DFT results

unsupported (101) nanosheet comprising 6 cationic layers of t-ZrO2 (P42/nmc), Miller indices referred to the 3.6 × 3.6 × 5.2 Å cell, unpassivated, 1 Sn_Zr per 45 Å² surface cell, dopants in the second cation layer by r2SCAN+rVV10 (remark: not checked against measurements) → mean effective coordination number of Sn 5.4, mean bond length of Sn 2.057 Å, mean Bader charge of Sn 2.56 e, mean change in the bond vectors far from the dopants 0.01 Å